Simulation summary

Calculations on a neutral Sc-on-Sn antisite defect in Sc$_2$SnAs in R$\bar{3}$m (28-atom supercell) with PBEsol yield a density of states within about 0.4 eV of the Fermi energy of 0.597 states/eV per atom.
With HSEsol, we obtain for Y$_2$PTe in R3m a density of states within about 0.4 eV of the Fermi energy of 0.375 states/eV per atom.
Calculations on the (001) face of cadmium sulfide (CdS) in P4$_2$/mnm (d$_{slab}$ = 10.4 Å) with r2SCAN yield an ionization potential of 6.1 eV. Experimentally, CdS (phase not stated) has an ionisation energy of 7.26 eV (photothreshold).
Calculations on a (001)-oriented arsenopyrite-type iridium pernitride surface (d$_{slab}$ = 4.6 Å) with TASK yield a workfunction of 3.7 eV.
Calculations on a La substitutional on Mo in vanadyl molybdate (VMoO$_5$) in P4/n (substituted fraction x = 1/4) with r2SCAN-L yield a density of states within about 0.4 eV of the Fermi energy of 0.170 states/eV per atom, a DOS spin polarization near E$_F$ of 32.06 %, a total magnetic moment per cell of 0.834 Bohr magnetons and a maximum site-projected spin moment of 0.155 Bohr magnetons.
With HISS, we obtain for the (001) surface of Ir2Ni in Pnma (3.9 Å film) a net spin moment of 0.7 μB per atom.
Calculations on the (100) surface of Mg2CdZn2S5 in I-4m2 (3.9 Å film) with r2SCAN yield an average distance from each atom to its closest neighbor of 2.314 angstrom, a film thickness (nucleus to nucleus) of 3.595 angstrom and a shortest interatomic distance of 2.238 angstrom.
Calculations on a vanadium substitutional on Sn in stannite copper cobalt tin selenide (substituted fraction x = 1/4) with MACE-MPA-0 (machine-learned potential) yield a substitutional energy of -0.1 eV.
With PET-MAD-S 1.6 (machine-learned potential), we obtain for a (110)-oriented CaY$_2$Ru surface in P4/mmm (d$_{slab}$ = 7.2 Å) a surface energy per unit area of 0.9 J m⁻².
Calculations on a (110)-oriented MnNiSn surface in F$\bar{4}$3m (d$_{slab}$ = 4.1 Å) with PBEsol+SOC yield a net spin moment of 1.4 μB per atom.
With HSE06, we obtain for the (101) surface of WMo4Si3 in I4/mcm (8.7 Å film) a workfunction of 4.4 eV.
Calculations on a neutral O vacancy (site 2 of 3) in Y2ZrO5 in C2/c (32-atom cell, from the pure elements) with r2SCAN yield an E$_{form}$ of 7.0 eV.
Calculations on the (100) surface of Y3Cu2 in Cmmm (6.6 Å film) with r2SCAN yield an average distance from each atom to its closest neighbor of 2.718 angstrom, a film thickness (nucleus to nucleus) of 4.442 angstrom and a shortest interatomic distance of 2.499 angstrom.
Calculations on neutral Li in an interstitial position in Sr$_2$MgS$_3$ in P$\bar{3}$m1 (24-atom supercell) with HSE06 yield a calculated largest eigenvalue gap in the neighborhood of the Fermi level of 3.422 eV and a calculated energy separation between the highest filled and lowest empty states of 0.000 eV.
Calculations on the (100) surface of Ca3Ag2F8 in P2/m (13.3 Å film) with r2SCAN+SOC (remark: doubtful: it includes the strain energy of another functional's geometry) yield a surface energy per unit area of 0.3 J m⁻².
Calculations on a neutral Au-on-Ti antisite defect in TiPd$_4$Au$_3$ in I4/mmm (32-atom supercell) with r2SCAN yield a density of states within about 0.4 eV of the Fermi energy of 0.448 states/eV per atom.
Calculations on a Se substitutional on Te in Sc$_6$CrTe$_2$ in P$\bar{6}$2m (substituted fraction x = 1/6) with r2SCAN yield a density of states within about 0.4 eV of the Fermi energy of 0.730 states/eV per atom.
Calculations on a Zn substitutional on Pt in L12 Pt$_3$In (substituted fraction x = 1/24) with r2SCAN yield a substitutional energy of -0.7 eV.
With LDA, we obtain for an As substitutional on P in InAl$_3$N$_3$P in Pm (substituted fraction x = 1/4) (remark: doubtful: the k-points may have missed a band edge, or a crossing of bands) a calculated energy separation between the highest filled and lowest empty states of 0.103 eV.
Calculations on a (001)-oriented La$_2$Au surface in Pnma (d$_{slab}$ = 9.4 Å) with HSE06 (remark: doubtful: it includes the strain energy of another functional's geometry) yield a surface energy per unit area of 0.8 J m⁻².
With PBEsol, we obtain for Si substituting for Pt in A15 Mo3Pt in Pm-3n (1 in 8) a substitutional energy of -1.0 eV.
Calculations on Sc2RuPd in P4/mmm with rev-vdW-DF2 (remark: doubtful: it includes the strain energy of another functional's geometry) yield a ΔH$_f$ of -0.8 eV atom⁻¹.
Calculations on half-Heusler TiNiSb with vdW-DF-C09 yield a density of states within about 0.2 eV of the Fermi energy of 1.201 states/eV per atom and an average electron speed at the Fermi level of 2.327 10⁵ m/s.
Calculations on a (110)-oriented HfNbMn$_2$ surface in P4/mmm (d$_{slab}$ = 6.5 Å) with LDA yield a density of states within about 0.2 eV of the Fermi energy of 1.224 states/eV per atom, a DOS spin polarization near E$_F$ of -37.71 % and a maximum site-projected spin moment of 1.539 Bohr magnetons.